Simulation summary

At the rev-vdW-DF2//r2SCAN+rVV10 level, the reaction I(g) → I(surface) on I/Si(100), coverage 3.4 I nm⁻², adsorbed on the clean p(2×2) buckled-dimer reconstruction (surface unit cell of 1.18 nm²) (remark: r2SCAN+rVV10 missed its lab check on metals) shows a mean ΔE_rxn from zero up to this coverage of -2.98 eV.